Calculated properties

PBEsol run on MAX-phase Ta2GaC, Cr_Ta, 1 out of 16 finished: electronic DOS in a window of about ±0.4 eV centered on the Fermi energy = 0.392 states/eV per atom
N12 run on Ta5GaSi2 (space group Fmmm) finished: electronic DOS in a window of about ±0.4 eV centered on the Fermi energy = 0.292 states/eV per atom
HSE06 run on TiNb10 (space group C2/m), Ta substituting for Nb (site 1 of 5), 1 in 30 finished: electronic DOS in a window of about ±0.4 eV centered on the Fermi energy = 1.200 states/eV per atom
SOGGA run on Pt4Pd3 (space group Immm), neutral Pt vacancy (next to 5 Pd and 7 Pt), 35-atom cell finished: electronic DOS in a window of about ±0.4 eV centered on the Fermi energy = 1.597 states/eV per atom
r²SCAN+D3(BJ) run on TaMo3SSe7 (space group P3m1) finished: electronic DOS in a window of about ±0.4 eV centered on the Fermi energy = 0.203 states/eV per atom
rev-vdW-DF2 run on Cr2B (space group I4/mcm), Fe substituting for Cr, 1 in 16 finished: electronic DOS in a window of about ±0.4 eV centered on the Fermi energy = 0.847 states/eV per atom
BLYP run on AlB2-type ZrB2 finished: electronic DOS in a window of about ±0.4 eV centered on the Fermi energy = 0.096 states/eV per atom
r²SCAN+D3(BJ) run on HfVS4 (space group P-3m1), Lu_Hf, 1 out of 6 finished: electronic DOS in a window of about ±0.4 eV centered on the Fermi energy = 0.456 states/eV per atom, spin polarization near the Fermi level = 71.86 %, M_tot per cell = 6.138 Bohr magnetons, highest spin magnetic moment among all atomic sites = 1.268 Bohr magnetons
PBEsol run on LaZrGe (space group I4/mmm), V_La[0], periodic cell with 30 atoms finished: electronic DOS in a window of about ±0.4 eV centered on the Fermi energy = 1.113 states/eV per atom
EV93 run on PrRu2Ge2 (space group I4/mmm), neutral Pr vacancy, 25-atom cell finished: electronic DOS in a window of about ±0.4 eV centered on the Fermi energy = 1.065 states/eV per atom, spin polarization near the Fermi level = 50.85 %, M_tot per cell = 8.997 Bohr magnetons, highest spin magnetic moment among all atomic sites = 2.011 Bohr magnetons
HISS run on Sc5Fe2Cu (space group Fmmm), V_Fe[0], periodic cell with 32 atoms finished: electronic DOS in a window of about ±0.4 eV centered on the Fermi energy = 0.684 states/eV per atom
LDA run on D019 Mn3Ga (space group P63/mmc) (remark: not the ground state) finished: electronic DOS in a window of about ±0.4 eV centered on the Fermi energy = 1.259 states/eV per atom, spin polarization near the Fermi level = -4.43 %, highest spin magnetic moment among all atomic sites = 2.956 Bohr magnetons [observed: ordered moment = 2.4 μB (D0_19, for Mn)]
LDA run on Zr6C5 (space group C2/m), B_i[0], periodic cell with 33 atoms finished: electronic DOS in a window of about ±0.4 eV centered on the Fermi energy = 0.291 states/eV per atom
HSE06 run on MoNi3 (space group P63/mmc) finished: electronic DOS in a window of about ±0.4 eV centered on the Fermi energy = 0.701 states/eV per atom
r2SCAN run on SrCaMg4Pt2 (space group Pm) finished: electronic DOS in a window of about ±0.4 eV centered on the Fermi energy = 0.500 states/eV per atom
SG4 run on In7N6As (space group P1), S_N (site 3 of 6), 1 out of 12 finished: electronic DOS in a window of about ±0.4 eV centered on the Fermi energy = 0.095 states/eV per atom
PBEsol run on Hf3Zr6N (space group Cmc21), C substituting for N, 1 in 4 finished: electronic DOS in a window of about ±0.4 eV centered on the Fermi energy = 0.836 states/eV per atom
r2SCAN run on orthorhombic LaTiO3 (space group Pnma), Ni substituting for Ti, 1 in 8 (remark: doubtful) finished: electronic DOS in a window of about ±0.4 eV centered on the Fermi energy = 0.301 states/eV per atom
HSE06 run on V8Ga2C3N3 (space group P-3m1) finished: electronic DOS in a window of about ±0.4 eV centered on the Fermi energy = 0.407 states/eV per atom, Voigt–Reuss–Hill shear modulus = 138.9 GPa, Young's modulus E in the Hill approximation = 347.8 GPa, c11 = 395.5 GPa, c12 = 132.3 GPa, c13 = 160.0 GPa
r2SCAN run on Y2SnN (space group P63/mmc) finished: electronic DOS in a window of about ±0.4 eV centered on the Fermi energy = 0.329 states/eV per atom
HSE06 run on BaAgCuSb2 (space group P4/nmm), neutral Sb vacancy (4-fold site), 30-atom cell finished: electronic DOS in a window of about ±0.4 eV centered on the Fermi energy = 0.268 states/eV per atom
HSEsol run on V2Al3 (space group P4132) finished: electronic DOS in a window of about ±0.4 eV centered on the Fermi energy = 0.476 states/eV per atom
optB88-vdW run on AlB2-type TiB2 (space group P6/mmm), Br substituting for B, 1 in 16 finished: electronic DOS in a window of about ±0.4 eV centered on the Fermi energy = 0.378 states/eV per atom
r2SCAN run on SrMgPt2Zn (space group I-4m2), Zn_Pt[0], periodic cell with 25 atoms finished: electronic DOS in a window of about ±0.4 eV centered on the Fermi energy = 0.365 states/eV per atom
LDA run on CaSb3 (space group C2/m) finished: electronic DOS in a window of about ±0.4 eV centered on the Fermi energy = 0.239 states/eV per atom
r2SCAN run on Ag2ZnAlTe4 (space group I-4), Sn_Al, 1 out of 4 finished: electronic DOS in a window of about ±0.4 eV centered on the Fermi energy = 0.460 states/eV per atom
PBEsol run on TiAl3 (space group I4/mmm), Cd_Ti (site 2 of 2), x_Cd = 12.5% finished: electronic DOS in a window of about ±0.4 eV centered on the Fermi energy = 0.364 states/eV per atom
r2SCAN run on Pd6CuIn (space group P4/mmm) finished: electronic DOS in a window of about ±0.4 eV centered on the Fermi energy = 0.832 states/eV per atom
SOGGA run on MnNi2Zn (space group Fm-3m), Ni_Mn[0], periodic cell with 32 atoms finished: electronic DOS in a window of about ±0.4 eV centered on the Fermi energy = 0.635 states/eV per atom, spin polarization near the Fermi level = -22.06 %, M_tot per cell = 31.46 Bohr magnetons, highest spin magnetic moment among all atomic sites = 3.371 Bohr magnetons
HSE06 run on Sn6Ge14As (space group P1), far pair finished: electronic DOS in a window of about ±0.4 eV centered on the Fermi energy = 0.177 states/eV per atom
r2SCAN run on Li2Mn2TiSe6 (space group P-31m) finished: electronic DOS in a window of about ±0.4 eV centered on the Fermi energy = 0.363 states/eV per atom, spin polarization near the Fermi level = 93.77 %, highest spin magnetic moment among all atomic sites = 3.941 Bohr magnetons
PBEsol run on Mo12PtSi3 (space group Pmmm) finished: electronic DOS in a window of about ±0.4 eV centered on the Fermi energy = 0.519 states/eV per atom